Relaxed structures from a DFT study of the reaction O-H* + O-Zr(NEtMe)3* → (O)2Zr(NEtMe)2* + HNEtMe (later ligand exchange; following O-H* + Zr(NEtMe)4 → O-Zr(NEtMe)3* + HNEtMe; the grafted Zr is bonded to one O and one OH of the surface) on hydroxylated hexagonal La2O3(0001), with 10.0 OH per nm²

They can include metastable forms and reference structures, such as a clean host or a free molecule. Learned potentials proposed many of the starting structures, and made any amorphous part.

A slab (C6H26La36N2O60Zr), relaxed in r2SCAN+rVV10 with the first 45 atoms held:
131
Lattice="11.7859 0 0 -5.893 10.2069 0 0 0 30" pbc="T T F"
O 1.963 1.134 6
O 5.891 1.134 6
O 9.82 1.134 6
O -0.001 4.536 6
O 3.927 4.536 6
O 7.856 4.536 6
O -1.966 7.938 6
O 1.963 7.938 6
O 5.891 7.938 6
La -0.001 2.267 6.603
La 3.928 2.267 6.603
La 7.856 2.267 6.603
La -1.965 5.67 6.603
La 1.963 5.67 6.603
La 5.892 5.67 6.603
La -3.93 9.072 6.603
La -0.001 9.072 6.603
La 3.928 9.072 6.603
O 3.926 0 8.106
O 7.855 0 8.106
O 11.784 0 8.106
O 1.962 3.402 8.106
O 5.891 3.402 8.106
O 9.82 3.402 8.106
O -0.002 6.805 8.106
O 3.926 6.805 8.106
O 7.855 6.805 8.106
La 1.96 1.131 9.585
La 5.888 1.131 9.585
La 9.817 1.131 9.585
La -0.005 4.533 9.585
La 3.924 4.533 9.585
La 7.853 4.533 9.585
La -1.969 7.936 9.585
La 1.96 7.936 9.585
La 5.888 7.936 9.585
O -0.004 2.265 10.241
O 3.924 2.265 10.241
O 7.853 2.265 10.241
O -1.968 5.668 10.241
O 1.96 5.668 10.241
O 5.889 5.668 10.241
O -3.933 9.07 10.241
O -0.004 9.07 10.241
O 3.924 9.07 10.241
O 5.897 1.032 12.005
O 1.894 1.191 12.033
O 9.879 1.182 12.039
O 5.875 7.948 11.955
O 3.997 4.57 12.096
O 7.788 4.566 12.094
O 1.932 7.873 12.142
O 0.001 4.565 12.224
O -1.942 7.882 12.175
La 3.938 2.208 12.676
La 7.851 2.212 12.686
La 5.897 5.8 12.747
La -4.013 9.124 12.715
La 0.005 9.056 12.665
La -0.008 2.253 12.797
La -2.051 5.604 12.761
La 2.054 5.614 12.761
La 3.971 9.11 12.755
O 5.853 9.995 14.218
O 5.887 2.709 14.252
O 2.627 3.202 14.341
O 9.212 3.218 14.328
O -4.11 7.248 14.26
O 4.071 7.233 14.336
O 3.611 0.135 14.386
O 8.188 0.156 14.425
H 5.916 3.597 14.688
O 0.029 8.616 14.994
O 5.922 5.157 15.242
O -1.7 5.827 15.16
O 1.743 5.779 15.158
O 0.03 2.5 15.327
La 9.827 1.37 15.726
La -2.192 8.061 15.682
La 5.882 0.711 15.811
La 2.011 1.399 15.771
La 5.898 7.787 15.803
La 3.744 4.593 15.875
La 8.1 4.609 15.903
La 2.119 7.963 15.873
La 0.019 4.757 16.337
O 4.273 2.308 16.768
O 7.57 2.263 16.751
O -4.302 9.441 16.802
O 4.15 9.425 16.893
O 7.914 6.643 17.165
O 3.959 6.611 17.26
O -1.858 3.541 17.405
O 1.893 3.546 17.404
O -1.415 9.601 17.404
O 0.274 6.933 17.502
H -3.827 9.292 17.629
O 1.279 9.646 17.575
H 4.152 2.06 17.691
H 7.671 2.209 17.707
H 4.238 9.113 17.799
H -3.433 6.905 17.998
H 2.056 9.94 18.057
H 3.87 6.639 18.217
H 2.126 3.47 18.332
H 9.734 3.487 18.345
Zr -0.345 8.439 18.59
H 6.998 8.076 19.302
H -1.235 5.495 19.442
N -2.047 7.42 19.485
H 6.642 0.865 19.833
H -2.971 5.505 19.776
H 3.109 10.18 19.802
C -2.027 6.051 19.955
H -2.722 9.319 20.004
C -4.373 7.98 20.309
C -2.871 8.278 20.326
N 0.607 9.074 20.383
C 6.996 0.2 20.634
C 8.522 0.32 20.724
H 7.207 6.965 20.656
H 8.827 1.356 20.898
H -1.831 5.983 21.04
H -4.907 8.67 20.967
H 0.267 7.232 21.315
H -2.525 8.234 21.374
C 0.739 8.197 21.525
H 3.028 9.924 21.54
H 6.568 0.603 21.57
H 1.783 7.984 21.804
H 0.246 8.608 22.422

A slab (C6H26La36N2O60Zr), relaxed in r2SCAN+rVV10 with the first 45 atoms held:
131
Lattice="11.7859 0 0 -5.893 10.2069 0 0 0 30" pbc="T T F"
O 1.963 1.134 6
O 5.892 1.134 6
O 9.82 1.134 6
O -0.001 4.536 6
O 3.927 4.536 6
O 7.856 4.536 6
O -1.966 7.938 6
O 1.963 7.938 6
O 5.892 7.938 6
La -0.001 2.267 6.603
La 3.928 2.267 6.603
La 7.856 2.267 6.603
La -1.965 5.67 6.603
La 1.963 5.67 6.603
La 5.892 5.67 6.603
La -3.93 9.072 6.603
La -0.001 9.072 6.603
La 3.928 9.072 6.603
O 3.926 0 8.106
O 7.855 0 8.106
O 11.784 0 8.106
O 1.962 3.402 8.106
O 5.891 3.402 8.106
O 9.82 3.402 8.106
O -0.002 6.805 8.106
O 3.926 6.805 8.106
O 7.855 6.805 8.106
La 1.96 1.131 9.585
La 5.888 1.131 9.585
La 9.817 1.131 9.585
La -0.005 4.533 9.585
La 3.924 4.533 9.585
La 7.853 4.533 9.585
La -1.969 7.936 9.585
La 1.96 7.936 9.585
La 5.888 7.936 9.585
O -0.004 2.265 10.241
O 3.924 2.265 10.241
O 7.853 2.265 10.241
O -1.968 5.668 10.241
O 1.96 5.668 10.241
O 5.889 5.668 10.241
O -3.933 9.07 10.241
O -0.004 9.07 10.241
O 3.924 9.07 10.241
O 5.896 1.034 12.005
O 1.899 1.194 12.033
O 9.876 1.179 12.036
O 5.876 7.948 11.952
O 3.997 4.568 12.096
O 7.788 4.562 12.097
O 1.928 7.875 12.145
O -0.001 4.565 12.232
O -1.94 7.886 12.169
La 3.938 2.209 12.678
La 7.853 2.21 12.686
La 5.897 5.8 12.744
La -4.012 9.126 12.718
La 0.001 9.059 12.666
La -0.008 2.246 12.799
La -2.054 5.611 12.758
La 2.054 5.615 12.756
La 3.975 9.109 12.75
O 5.849 10.007 14.197
O 5.893 2.696 14.261
O 2.621 3.205 14.345
O 9.226 3.203 14.33
O -4.107 7.247 14.25
O 4.067 7.224 14.332
O 3.604 0.137 14.396
O 8.197 0.139 14.434
H 5.908 3.589 14.688
O 0.021 8.633 15.003
O 5.915 5.151 15.232
O -1.713 5.828 15.153
O 1.735 5.794 15.155
O 0.037 2.486 15.341
La 9.833 1.358 15.727
La -2.192 8.055 15.709
La 5.883 0.712 15.834
La 2.026 1.397 15.781
La 5.905 7.77 15.802
La 3.734 4.606 15.871
La 8.091 4.601 15.896
La 2.122 7.977 15.852
La 0.008 4.74 16.302
O 7.588 2.243 16.765
O 4.276 2.33 16.77
O -4.294 9.428 16.785
O 4.171 9.414 16.878
O 7.864 6.619 17.145
O 3.948 6.62 17.27
O -1.863 3.572 17.42
O 1.891 3.576 17.409
O -1.405 9.645 17.417
O 0.18 6.941 17.465
H -3.87 9.261 17.636
O 1.302 9.601 17.613
H 4.147 2.084 17.692
H 7.698 2.23 17.721
H 4.202 9.065 17.774
H -3.444 6.922 17.959
H 2.028 9.953 18.133
H 3.931 6.609 18.231
H 2.106 3.534 18.344
H -2.042 3.539 18.363
Zr -0.37 8.422 18.582
H 6.748 7.98 19.183
N -2.264 7.528 19.301
H -1.347 5.651 19.453
H 2.07 6.858 19.504
H -3.029 9.432 19.631
H -3.038 5.638 19.958
C -2.115 6.243 19.963
C -3.101 8.43 20.079
C -4.583 8.048 20.175
H 5.328 0.465 20.381
N 0.536 8.884 20.438
C 1.918 6.867 20.59
H 7.074 7.081 20.664
H 7.035 0.686 20.803
H 1.06 6.223 20.801
H 6.654 8.791 20.758
C 6.167 0.009 20.924
H 2.58 8.887 20.949
H -1.806 6.348 21.018
H 2.798 6.43 21.066
C 1.663 8.279 21.095
H -2.709 8.53 21.109
H 5.899 0.028 21.993
H 1.51 8.248 22.188

A slab (C6H26La36N2O60Zr), relaxed in r2SCAN+rVV10 with the first 45 atoms held:
131
Lattice="11.7859 0 0 -5.893 10.2069 0 0 0 30" pbc="T T F"
O 1.963 1.134 6
O 5.892 1.134 6
O 9.82 1.134 6
O -0.001 4.536 6
O 3.927 4.536 6
O 7.856 4.536 6
O -1.966 7.938 6
O 1.963 7.938 6
O 5.892 7.938 6
La -0.001 2.267 6.603
La 3.928 2.267 6.603
La 7.856 2.267 6.603
La -1.965 5.67 6.603
La 1.963 5.67 6.603
La 5.892 5.67 6.603
La -3.93 9.072 6.603
La -0.001 9.072 6.603
La 3.928 9.072 6.603
O 3.926 0 8.106
O 7.855 0 8.106
O 11.784 0 8.106
O 1.962 3.402 8.106
O 5.891 3.402 8.106
O 9.82 3.402 8.106
O -0.002 6.805 8.106
O 3.926 6.805 8.106
O 7.855 6.805 8.106
La 1.96 1.131 9.585
La 5.888 1.131 9.585
La 9.817 1.131 9.585
La -0.005 4.533 9.585
La 3.924 4.533 9.585
La 7.853 4.533 9.585
La -1.969 7.936 9.585
La 1.96 7.936 9.585
La 5.888 7.936 9.585
O -0.004 2.265 10.241
O 3.924 2.265 10.241
O 7.853 2.265 10.241
O -1.968 5.668 10.241
O 1.96 5.668 10.241
O 5.889 5.668 10.241
O -3.933 9.07 10.241
O -0.004 9.07 10.241
O 3.924 9.07 10.241
O 5.896 1.032 12.005
O 1.897 1.191 12.032
O 9.878 1.182 12.038
O 5.874 7.949 11.955
O 3.997 4.569 12.096
O 7.787 4.566 12.093
O 1.932 7.875 12.143
O 0 4.565 12.226
O -1.94 7.883 12.174
La 3.938 2.207 12.676
La 7.851 2.212 12.685
La 5.898 5.8 12.745
La -4.013 9.125 12.715
La 0.004 9.056 12.667
La -0.007 2.25 12.797
La -2.051 5.605 12.76
La 2.053 5.615 12.758
La 3.971 9.111 12.754
O 5.858 10.004 14.208
O 5.887 2.704 14.255
O 2.622 3.202 14.34
O 9.216 3.219 14.325
O -4.111 7.247 14.257
O 4.071 7.236 14.339
O 3.607 0.132 14.389
O 8.188 0.157 14.428
H 5.913 3.593 14.688
O 0.029 8.619 15.001
O 5.918 5.158 15.238
O -1.702 5.834 15.16
O 1.741 5.784 15.154
O 0.029 2.498 15.33
La 9.825 1.373 15.727
La -2.195 8.066 15.689
La 5.887 0.711 15.82
La 2.011 1.398 15.771
La 5.9 7.78 15.804
La 3.74 4.594 15.871
La 8.097 4.614 15.897
La 2.121 7.965 15.872
La 0.017 4.755 16.325
O 7.571 2.268 16.75
O 4.271 2.312 16.765
O -4.301 9.44 16.805
O 4.155 9.422 16.884
O 7.895 6.639 17.156
O 3.949 6.612 17.264
O -1.859 3.55 17.406
O 1.892 3.553 17.4
O -1.399 9.611 17.408
O 0.27 6.923 17.504
H -3.849 9.28 17.642
O 1.288 9.646 17.599
H 4.146 2.068 17.689
H 7.674 2.218 17.706
H 4.244 9.103 17.788
H -3.427 6.914 17.978
H 2.064 9.919 18.094
H 3.855 6.625 18.221
H 2.127 3.493 18.33
H 9.732 3.518 18.346
Zr -0.344 8.424 18.587
H 6.897 7.995 19.252
H -1.277 5.535 19.428
N -2.132 7.443 19.401
H -3.001 5.526 19.812
H -2.849 9.343 19.85
C -2.065 6.098 19.938
H 6.812 0.725 19.985
C -2.962 8.314 20.222
C -4.455 7.973 20.256
N 0.613 8.928 20.404
H 7.162 6.975 20.666
C 6.923 0.033 20.833
H 0.739 6.896 20.902
H -5 8.685 20.883
H -1.834 6.087 21.018
H 8.001 0.031 21.094
C 0.962 7.879 21.335
H -2.591 8.33 21.264
H 2.038 7.889 21.584
H 5.073 0.631 21.781
C 6.139 0.6 22.018
H 6.473 1.612 22.261
H 0.413 7.929 22.287
H 0.374 10.193 22.91
